First-principles data

Q: What does r2SCAN give for LiNbO2 in P63/mmc?
A: The total (electronic + ionic) dielectric constant used for polaron modeling is 14.8 and the average energy of the polar LO modes is 64 meV.

Task: estimate the r2SCAN result for Ba2H3I in P-3m1.
Answer: total (electronic + ionic) dielectric constant used for polaron modeling 10.7 and average energy of the polar LO modes 68 meV

Q: What does r2SCAN+rVV10 give for HfSnO4 in #65?
A: The total (electronic + ionic) dielectric constant used for polaron modeling is 16.2 and the average energy of the polar LO modes is 76 meV.